[r²SCAN ΔSCF] low-density a-InGaZnO4 model with ρ = 4.75 g·cm⁻³, In atom (neighbours O at 2.09, 2.11, 2.12, 2.12 and 2.24 Å; nearest metal Zn at 2.98 Å), defect-free, melt-quenched sample 2 (remark: not checked against measurements; a learned potential made the glass): In 3d BE shift vs. mean In BE of the defect-free film = 0.03 eV